Simulation summary

Formula & Space group & Theory & E_form [eV/atom] \\
\hline
monoclinic SrCaAg₄S₄ & C2/m, No. 12 & r2SCAN meta-GGA & -1.1 \\
monoclinic MgCdSn₂O₆ & Pm, No. 6 & AM05 & -1.7 \\